When an O atom (bonded to 3 In and 1 Ga at 1.93 to 2.34 Å) in low-density amorphous InGaZnO$_4$ (5.53 g/cm³) (defect-free, quenched sample 7) is calculated with HSE06 on r²SCAN geometries (remark: such values missed their lab check; a learned potential made the glass), the ¹⁷O NMR quadrupolar coupling parameter C_Q is -1.87 MHz.